Computed values

DFT (r2SCAN) predicts that Ag3CuNi2Sn2 (Amm2) (remark: doubtful) has a D(E) averaged from about 0.2 eV below to about 0.2 eV above E$_F$ of 0.422 states/eV per atom.